DFT results

Sc$_5$SbAs$_4$ in Immm was studied in PET-OMAD-S (machine-learned potential), where its formation energy equals -1.3 eV/atom.